Within HSE06, the complex formed by hafnium-site tantalum and a hydrogen interstitial in ferroelectric orthorhombic hafnium dioxide (charge -1, spin 1/2, about C1 symmetry, nucleus: Ta with 1 H at 1.82 Å and 7 O at 2.02 to 2.73 Å, part of the defect and with the most spin) (remark: transition-metal guests' couplings missed their lab check; the electron may be partly the host's own; the orbital term is left out, and may be large; the isotropic part lacks core polarization; in a test radical the isotropic part was over 25% off the all-electron value) is found to have a dipolar hyperfine coupling constant of ¹⁸¹Ta (T in A∥ = a_iso + 2T) of 53.3 MHz.
Within ωB97X-D3(BJ), the product complex (PC) of the gas-phase silylation reaction Sc(N(CH₃)₂)3 + Si₂H₆ → Sc(N(CH₃)₂)2(SiH₃) + SiH₃N(CH₃)₂ (multiplicity: singlet) is found to have a Si–N distance (bond formed in the reaction) of 1.78 Å and a Mayer bond index of the Si-N bond that the reaction creates of 0.87.
The complex formed by aluminum-site carbon and aluminum-site lanthanum in sapphire (aluminium oxide) (lowest-energy configuration for each charge state) was studied in HSE06 (remark: the supercell may bias an open shell's anisotropy; not checked against measurements), where its biaxial strain coefficient of the formation energy ((001) plane, tensile strain positive) in charge state +2, Fermi energy at the valence-band maximum equals -257 meV/%, its strain derivative of the defect formation energy for uniaxial stress along [100] (tensile strain positive), charge state +2, E_F at the VBM, minimum over defect orientations equals -128 meV/% and its max ∂E_form/∂ε for [100] uniaxial stress, tension positive, maximum taken over orientations, charge state q = +2, ε_F = VBM equals -25 meV/%.
Hf(HN(CH3)2)(N(CH3)2)2(NH2)Cp adsorbed on Hf/N-terminated HfN(100) was studied in rev-vdW-DF2, where its hafnium–carbon bond length in the adsorbate equals 2.50 Å and its length of the longest C-C bond within the adsorbed species equals 1.45 Å.
Within LAK on r²SCAN geometries, an O atom (bonded to 2 In and 2 Zn; to 2 In and 1 Zn without the defect; 3.86 Å from the defect) at interstitial H (charge -1; as a hydroxyl; nearest metals Zn at 2.5 Å, In at 2.5 Å, Zn at 2.5 Å, In at 2.6 Å and Zn at 2.6 Å) in non-crystalline InGaZnO₄ formed by cooling at 3 kelvin per picosecond (remark: such values missed their lab check; a learned potential made the glass; it may ionize in a larger cell; metals trap two of the electrons, and in HSE06 such forms are almost never as stable as charge +1; includes a lasting rearrangement of the glass) is found to have a ¹⁷O C_Q of -3.06 MHz.
Within HSE06 + transition-state theory with a kT/h prefactor, a regular Si-O bond near the interface of SiO2 on Si0.75Ge0.25(001) strained to Si (0.8 Å into the amorphous SiO2 from interface 1, total charge 0, reaction: among the atoms of Si-O + HCl, a step that breaks Cl-H and forms Si-Cl and O-H) (remark: one path at one site in one model; a more direct path may be much lower; not checked against measurements) is found to have a log₁₀ of the forward reaction rate (s⁻¹) including zero-point energy at 125 °C of -4.4 and a log₁₀ of the forward reaction rate (s⁻¹) including zero-point energy at 400 °C of 2.9.
Within TASK on r²SCAN+rVV10 geometries, a polar Pca2_1 Hf₀.₅Zr₀.₅O₂(001) slab between the Ti faces of two TiN(111) electrodes shorted together (8 cation planes thick, ordered alloy, rock-salt TiN strained to fit the film, abrupt single-domain model, polarization counted from cubic fluorite, with Sc in place of all the outermost cations and 1/2 O removed for each outermost cation at its top interface) (remark: not checked against measurements; electrons in the film probably pin an interface's barrier) is found to have a change in mean electron barrier of both interfaces on polarization reversal (P_up − P_down) of -0.63 eV.
Ta₄₈N₁₂O₄₀ (amorphous) (prepared by the melt-quenching technique) was studied in PBEsol (remark: not fully relaxed; a learned potential made the glass), where its ρ equals 11.8 g/cm³.
Within HISS, the complex formed by gallium-site germanium and a gallium vacancy in gallium(III) nitride (spin magnetic moments of 2 and 1 μB in charge states 0 and -1, respectively) (remark: from an extrapolated curve; such barriers missed their lab check, and real ones can be far lower) is found to have a classical electron-capture energy barrier from the crossing of the configuration-coordinate curves, initial charge 0 of 0.71 eV and a height of the crossing point above the initial-state minimum in the configuration coordinate diagram, hole capture at q = -1 of 0.58 eV.
gaseous PhCN (name: benzonitrile) was studied in G0W0@ωB97X-D3(BJ)//ωB97X-D3(BJ) (remark: not checked against measurements), where its negative of the energy of occupied level 14 relative to vacuum, counted from the highest, degenerate levels grouped equals 20.5 eV, its negative of the energy of occupied level 15 relative to vacuum, counted from the highest, degenerate levels grouped equals 21.1 eV, its negative of the energy of occupied level 16 relative to vacuum, counted from the highest, degenerate levels grouped equals 24.5 eV, its negative of the energy of occupied level 17 relative to vacuum, counted from the highest, degenerate levels grouped equals 27.3 eV and its negative of the energy of occupied level 18 relative to vacuum, counted from the highest, degenerate levels grouped equals 28.3 eV.
The etch step Cl2(g) → Cl (on 1 In and 1 O) + Cl (on 2 In), with the surface's In-O parted (Cl2 breaking its Cl-Cl bond) on bare bixbyite In₂O₃(111) slab (supercell cross-section 1.78 nm²) was studied in transition-state theory on HSE06-D3(BJ)//r²SCAN+rVV10 (remark: not checked against measurements; a barrierless path may exist; a lower path may exist), where its log₁₀[r(1 Torr, 250 °C)/s⁻¹] for reaction from the gas phase (r per free site) equals 4.2, its log₁₀[r(1 Torr, 600 °C)/s⁻¹] for reaction from the gas phase (r per free site) equals 3.4, its log₁₀[k(25 °C)/s⁻¹] for reaction from the adsorbed complex equals 7.5, its log₁₀[k(250 °C)/s⁻¹] for reaction from the adsorbed complex equals 9.4 and its log₁₀[k(600 °C)/s⁻¹] for reaction from the adsorbed complex equals 10.4.
Within r²SCAN+rVV10, the etch step (*Si)3Si(OH) + H2O(g) + NH3(g) → (*Si)2Si(OH)2 + *SiH + NH3(g) (H2O breaking the Si-Si back bond, with NH3 as the proton's relay) on Si(111), with one H on each top Si atom (1.15 nm² cell) is found to have a change in outward dipole moment per cell after the reaction step and removal of any gaseous product, relative to the surface before the step of 0.03 e Å.
A C atom (bonded to H and 2 C, and to Ti of the surface; one of 2 alike) of intact adsorbed MgCp2 on clean anatase TiO₂(101) (coverage 0.86 × 10¹⁴ cm⁻²) was studied in r²SCAN ΔSCF on r²SCAN+rVV10 geometries (remark: not checked against measurements; partly dissociated, with a bond stretched by over 18%), where its ΔE_B(C 1s) relative to C bound to H, 2 C and Mg in the free Mg(C5H5)2 molecule equals -1.33 eV, its initial-state contribution to the C 1s core-level shift relative to C bonded to H, 2 C and Mg in gaseous MgCp2 equals 0.22 eV and its final-state effect on the C 1s BE shift, referenced to C bonded to H, 2 C and Mg in the gas-phase MgCp2 molecule equals -1.55 eV.
Within RPBE//rev-vdW-DF2, Me-amd elimination, SiH₂N(C(CH₃)(NCH₃))(CH₃)* → Me-amd* + SiH₂*, on Ni/Si-terminated NiSi(010) (b < a < c axis convention) (Me-amd: N,N'-dimethylacetamidinate) is found to have a forward barrier E_a,fwd, referenced to the adsorbed reactant of 0.38 eV.
the aqueous cleavage of the Si-N bond of Si(CH3)(OH)2-NHSiH3 (a cluster model of SiCN) by H2F3⁻ (3 further explicit waters, etchant at 1 mol/L, associative path) was studied in r²SCAN-D4/SMD//B3LYP-D4 (remark: this method missed its lab check), where its Gibbs free energy of association of the separated reactants into the reactant complex at 25 °C equals 4.3 kJ mol⁻¹, its ΔG_TS1 relative to the sum of the isolated reactants (Si–F bond making, T = 25 °C) equals 49.9 kJ mol⁻¹, its G_rel of the intermediate (adduct, 25 °C, separated reactants as reference) equals 0.0 kJ mol⁻¹ and its ΔG of the product complex vs. separated reactants (25 °C) equals -45.9 kJ mol⁻¹.
Within optB88-vdW//rev-vdW-DF2, the reaction SiF4* → SiF3* + F* on Pt(111) (remark: the same calculation in rev-vdW-DF2 missed its lab check) is found to have a forward barrier E_a,fwd, referenced to the adsorbed reactant of 1.15 eV and an apparent activation barrier, referenced to the gas-phase reactant of 0.85 eV.